Calculated properties

At the r²SCAN shifted to the HSE06 gap level, hexagonal LuSrSi4N7 (space group #186) shows a direct absorption edge (α = 1 μm⁻¹) of 4.73 eV, a computed absorption edge offset above E_g of 0.41 eV, a direct absorption edge (α = 10 μm⁻¹) of 5.38 eV, an α_dir(589 nm) of 0.00 per μm and an ideal solar conversion efficiency of a 0.5 micron thick PV cell without phonon-assisted absorption of 0.0 %.

According to r²SCAN+rVV10 shifted to the HSE06 gap, tetragonal K2IF (space group #129) has a direct absorption edge (α = 1 μm⁻¹) of 5.46 eV, a computed absorption edge offset above E_g of 0.03 eV, a direct absorption edge (α = 10 μm⁻¹) of 5.92 eV, an α_dir(589 nm) of 0.00 per μm and an ideal solar conversion efficiency of a 0.5 micron thick PV cell without phonon-assisted absorption of 0.0 %.